Formula	Case	Theory	Remark	Result
the reaction Sc(acac)2* → Sc(CH3C(O)CHC(CH2)O)(acac)* + H* on Sc/Si-terminated ScSi(010) (axes c < a < b)	acac: acetylacetonate	rev-vdW-DF2	this method missed its lab check	ETS − EIS, with the adsorbed reactant as initial state 0.81 eV
elementary step *N2H4 → 2 *NH2 on Ir(111) in the presence of 2.9 preadsorbed CH2CHCH2 species per nm²	simulation cell of 1.03 nm² in the surface plane	rev-vdW-DF2	this method missed its lab check on clean surfaces' barriers; the layer rearranges into a higher form than its reference, and a lower one may exist	ETS − EIS, with the adsorbed reactant as initial state 0.19 eV; reverse Ea relative to isolated adsorbed products 1.41 eV; ΔEa,app (covered − clean), with gas-phase reference states 0.54 eV
reaction Ru(Me-amd)2(CO)2* → Ru(Me-amd)(CO)2* + Me-amd* on Ru(10-15) precovered with 10.6 B per nm²	1.69 nm² cell, Me-amd: N,N'-dimethylacetamidinate	r2SCAN+rVV10//rev-vdW-DF2	the same calculation in rev-vdW-DF2 missed its lab check on clean surfaces' barriers; the surface itself rearranges; a bond is so stretched that an adsorbate may be little more than its pieces; the search may have missed a lower arrangement of the layer; only an estimate, as no saddle converged	ETS − EIS, with the adsorbed reactant as initial state 0.24 eV
breakup of surface-bound HCOOH into adsorbed HCO and OH fragments on the (321) face of molybdenum already carrying 2.7 CH2CHCH2 per square nanometer	simulation cell of 1.11 nm² in the surface plane	r2SCAN+rVV10//rev-vdW-DF2	the same calculation in rev-vdW-DF2 missed its lab check on clean surfaces' barriers	ETS − EIS, with the adsorbed reactant as initial state 0.29 eV; reverse Ea relative to isolated adsorbed products 1.88 eV; ΔEa,app (covered − clean), with gas-phase reference states 0.21 eV
the reaction SiH3CH3* → CH3* + SiH3* on Ni-terminated δ-Ni2Si(100) (axes b < a < c) precovered with 2.9 CH2CHCH2 per nm²	1.05 nm² cell	rev-vdW-DF2	this method missed its lab check on clean surfaces' barriers; the layer rearranges into a higher form than its reference, and a lower one may exist; the barrier may be too high, as the path starts above the reactants' lowest state; an earlier saddle may be higher	ETS − EIS, with the adsorbed reactant as initial state 1.26 eV; reverse Ea relative to isolated adsorbed products 0.89 eV
the reaction NbCl5* → NbCl4* + Cl* on Si-terminated NbSi2(10-12) precovered with 7.8 Cl per nm²	1.53 nm² cell	rev-vdW-DF2	this method missed its lab check on clean surfaces' barriers; the surface itself rearranges; the layer has a lower arrangement that the search missed; the saddle has no imaginary mode on a rigid slab; the layer rearranges into a higher form than its reference, and a lower one may exist	ETS − EIS, with the adsorbed reactant as initial state 2.34 eV
the reaction SiH4* → SiH3* + H* on Si-terminated PtSi(011) (axes b < a < c) precovered with 15.8 Si per nm²	1.58 nm² cell	rev-vdW-DF2	this method missed its lab check on clean surfaces' barriers; the search may have missed a lower arrangement of the layer	ETS − EIS, with the adsorbed reactant as initial state 0.56 eV; Ea,app (from the gas-phase reactant) 0.30 eV; ΔEa,app (covered − clean), with gas-phase reference states 0.12 eV
loss of one H atom from adsorbed CH3C(CH3)N to the surface, forming CH3C(CH2)N* and H*, on Al-terminated NiAl(100)	-	rev-vdW-DF2	this method missed its lab check	ETS − EIS, with the adsorbed reactant as initial state 0.91 eV
reaction Mo((CH3)3CN)2(CH3NCH2)(N(CH3)2)* → Mo((CH3)3CN)2(N(CH3)2)* + CH3NCH2* on Mo/Si-terminated tetragonal MoSi2(110)	-	optB88-vdW//rev-vdW-DF2	the same calculation in rev-vdW-DF2 missed its lab check; the barrier may be too low, as DFT didn't follow the whole path	ETS − EIS, with the adsorbed reactant as initial state 0.37 eV
CHCHCCHCHCHO* → CHCHCCHCHCO* + H* on Rh(100)	-	r2SCAN+rVV10//rev-vdW-DF2	the same calculation in rev-vdW-DF2 missed its lab check	ETS − EIS, with the adsorbed reactant as initial state 0.24 eV
the reaction Ru(Cp)* → Ru* + (Cp)* on Al/Ru-terminated RuAl(110)	-	rev-vdW-DF2	this method missed its lab check; a much lower path may exist; DFT didn't follow the whole path	ETS − EIS, with the adsorbed reactant as initial state 1.50 eV
reaction Ti(CH3NCH2)(N(CH3)2)* → Ti(N(CH3)2)* + CH3NCH2* on Al-terminated Al3Ti(110) precovered with 8.6 C per nm²	simulation cell of 1.4 nm² in the surface plane	rev-vdW-DF2	this method missed its lab check on clean surfaces' barriers; the surface itself rearranges; the layer rearranges into a higher form than its reference, and a lower one may exist; the layer has a lower arrangement that the search missed; the barrier may be too high, as the path starts above the reactants' lowest state; may include a further rebuilding of the surface	ETS − EIS, with the adsorbed reactant as initial state 1.62 eV
reaction ScCp3* → Sc(cyclo[CCHCHCHCH])Cp2* + H* on Al/Sc-terminated Al3Sc(111) precovered with 6.9 CH3 per nm²	simulation cell of 2.03 nm² in the surface plane	RPBE//rev-vdW-DF2	the surface itself rearranges; the layer rearranges into a higher form than its reference, and a lower one may exist; the reactant is unbound in this method, so this means little	ETS − EIS, with the adsorbed reactant as initial state 2.34 eV
splitting of surface-bound SiCl2I into surface-bound SiCl2 and one iodine adatom on the nickel/silicon-terminated (010) face of NiSi (b the shortest axis, c the longest)	-	r2SCAN+rVV10//rev-vdW-DF2	the same calculation in rev-vdW-DF2 missed its lab check	ETS − EIS, with the adsorbed reactant as initial state 0.15 eV
decomposition of CH3C(CH2)N* to CH3CN* + CH2* on Si-terminated CoSi2(111) with an overlayer of 16.1 Si atoms nm⁻²	simulation cell of 1.12 nm² in the surface plane	r2SCAN+rVV10//rev-vdW-DF2	the same calculation in rev-vdW-DF2 missed its lab check on clean surfaces' barriers	ETS − EIS, with the adsorbed reactant as initial state 2.04 eV; reverse Ea relative to isolated adsorbed products 0.66 eV; ΔEa,app (covered − clean), with gas-phase reference states 0.92 eV
TiSi2(131) surface step CH3CHC(ad) → CH2CHC(ad) + H(ad) (Strukturbericht C54, Si/Ti-terminated, cell edges a < b < c)	-	RPBE//rev-vdW-DF2	-	ETS − EIS, with the adsorbed reactant as initial state 0.52 eV